compound & space group & case & functional & result & measured \\
\hline
orthorhombic PtSi & Pnma & under uniaxial strain of +2% in the [001] direction & DFT (PBEsol) & calculated band gap 0.00 eV & unstrained PtSi (B31, Pnma): band gap 0 eV (a metal, no gap) \\
BaPbTe$_{2}$ & R$\bar{3}$m & - & r2SCAN meta-GGA & density 6.315 g/cm³; mean distance to the nearest neighbour 3.365 Å; lattice constant a 4.813 Å; lattice constant c 23.59 Å; mean distance from the Pb site to its 6 nearest neighbours 3.325 Å & - \\
WAuNi$_{2}$ & I$\bar{4}$m2 & - & r²SCAN+rVV10 & volume 13.2 Å³/atom & - \\
BeZnSe$_{2}$ & R3m & ε = +3% along [0001], all other strain components zero & LC-ωPBE & calculated band gap 7.86 eV & - \\
AgVF$_{6}$ & C2/m & under uniaxial strain of +2% in the [010] direction & Hartree-Fock & calculated band gap 10.63 eV & - \\
CdCrSn & P4/nmm & - & r²SCAN+rVV10 & density of states within about 0.4 eV of the Fermi level 0.487 states/eV per atom; highest zone-centre vibration of the computed cell 221.0 cm⁻¹; largest spin moment on one atom 3.790 μB & - \\
Mg$_{2}$CoAg & P4/mmm & at the lattice parameters of Mg$_{2}$PtAg & r2SCAN meta-GGA & density of states within about 0.2 eV of the Fermi level 0.282 states/eV per atom; spin polarisation near the Fermi level 7.46 %; largest spin moment on one atom 1.800 μB & - \\
AgInSnSe$_{4}$ & I$\bar{4}$ & - & DFT-LDA & volume 26.2 Å³/atom & - \\